MACE-MPA-0 (machine-learned potential) predicts that CsHgNO3Cl2 in P63/mmc (+1% biaxial strain in the (10-10) plane) has a volume of 23.7 Å³ per atom.
GGA-PBEsol gives Al₇P₅As₂ in I4̄m2, no. 119 a volume of 21.1 Å³ per atom.